At the r²SCAN level, LaMnGe3 (space group I4mm) shows a relative change in magnetic moment per unit volumetric strain, (dM/M)/(dV/V) of 1.56 and a bulk modulus (K) of 71.6 GPa.
At the r²SCAN level, Y2ScRhGa3Si2 (space group No. 38) shows a density of states at the Fermi level of 0.24 per eV per atom.
According to r²SCAN, Mn2Ni4Zn2C (space group No. 139) has a Vzz at the C nucleus of -1.42 ×10²¹ V/m² and a ηQ(C) of 0.00.
According to HSE, PbMnCr2O8 (space group No. 12) has a computed lowest direct bandgap of 2.22 eV and a computed band gap with SOC of 2.19 eV.
At the r²SCAN level, Nb3Ru4Al (space group P4/mmm) shows a ħω_p (intraband, unscreened) of 4.16 eV, a minimum Drude plasma frequency over polarization directions of 2.31 eV, a lowest plasmon frequency of 15.18 eV, a solar absorptance at zero transmittance of 42 %, a visible light transmission (VLT) through a 10 nm film of 14 % and a hyperbolic window width of 0.00 eV.
At the r²SCAN+rVV10 level, Rb2SmPuTe4 (space group No. 10) (remark: 4f levels left out) shows a computed energy band gap of 0.81 eV.
According to r²SCAN, DyCuPb (space group No. 194) has an optical reflectivity R at 450 nm of 39 %, an optical reflectivity R at 550 nm of 47 %, an optical reflectivity R at 633 nm of 59 % and an optical reflectivity R at 650 nm of 61 %.
At the r²SCAN level, BaRuSi (space group No. 129) shows a ħω_p (intraband, unscreened) of 1.85 eV, a minimum Drude plasma frequency over polarization directions of 1.52 eV, a lowest plasmon frequency of 10.36 eV, a solar absorptance at zero transmittance of 60 %, a visible light transmission (VLT) through a 10 nm film of 47 % and a hyperbolic window width of 0.00 eV.
At the HSE level, La6BiS4 (space group Cmcm) shows a computed energy band gap of 0.00 eV.
At the HSE level, Sr3Mg2Cu2Sb4 (space group No. 164) shows a computed lowest direct bandgap of 1.57 eV, a computed band gap with SOC of 0.59 eV and a computed smallest direct gap including spin–orbit coupling (SOC) of 1.39 eV.
At the r²SCAN+rVV10 level, C11H23Cl2NSi2Ti (space group No. 2) shows a VB1–VB2 splitting of 0.15 eV.
At the HSE level, Ba5Sn2As (space group No. 140) shows a computed energy band gap of 0.00 eV.
At the r²SCAN level, Sc4Ta2C3S3 (space group No. 15) shows a mean Sc Bader volume of 9.6 Å³, a mean Ta Bader volume of 12.8 Å³, a mean C Bader volume of 15.1 Å³ and a mean S Bader volume of 21.3 Å³.
At the r²SCAN level, BaOs(PO4)2 (space group No. 12) shows a Vzz at the Ba nucleus of -14.1 ×10²¹ V/m², a ηQ(Ba) of 0.10, a magnitude of the Ba quadrupole coupling constant of 80.7 MHz, a highest pure quadrupole resonance frequency of barium of 40.4 MHz, a Vzz at the P nucleus of -2.86 ×10²¹ V/m² and a ηQ(P) of 0.12.
At the r²SCAN level, Ca3Mg2Ni13 (space group No. 166) shows a relative change in magnetic moment per unit volumetric strain, (dM/M)/(dV/V) of 1.98 and a bulk modulus (K) of 120 GPa.
According to r²SCAN, YCoSn3 (space group No. 65) has a product of resistivity and electron mean free path along the least favourable axis of 39.5 ×10⁻¹⁶ Ω m².